Simulation summary

1. ordered Rb0.5Li0.5FeO2 in P21: r²SCAN+U volume 14 Å³ per atom
2. Rh3MnSb4 in C2/c: r²SCAN+rVV10 magnetic moment 0.4 μB per atom
3. Ta3W in P4/mmm, (110) surface: DFT (r2SCAN) surface energy 2.8 J/m²
4. WAlSr3N5 in P21/c: DFT (r2SCAN) volume 17 Å³ per atom
5. Ru3Fe3La2CaGe6 in I-4m2, u: 5.3, j: 0.66, double counting: fixed, bands: r2scan, kelvin: 600: r²SCAN+DMFT at 600 K with U = 5.3 eV, J = 0.66 eV and a fixed double counting, paramagnetic paramagnet's gap by DMFT 0.0 eV, paramagnet's largest lasting local moment along one axis by DMFT 1.09 μB, largest instantaneous local moment along one axis by DMFT 1.98 μB
6. Ga6FeLa2 in Fm-3m: DFT-PBEsol largest atomic moment 1.90 μB, magnetisation 0.13 T, size of the spin polarisation at Fermi level 25 %, lead of parallel spins over the best other order 41 meV per magnetic atom
7. MoTiSi2 in Pmc21: DFT (r2SCAN) formation energy -0.5 eV per atom
8. Li7CdMn6S7Br7 in P3: r²SCAN+U+rVV10 gain of a spin spiral over the lowest collinear order 2.8 meV per magnetic atom, twist of the spin spiral 352 ° per nm, period of the spin spiral 10 Å, angle from collinear of the spiral's nearest spins that turn 89 °